DFT results

LiGdMg2 (space group I4/mmm), lattice fixed to that of Mg2GdAg; HSE06; magnetic moment: 0.0 Bohr magnetons per atom
SnFe5 (space group P4/mmm); PET-OMat-S (machine-learned potential); C44: 76.40 GPa; Poisson's ratio from the Hill-averaged bulk and shear moduli: 0.225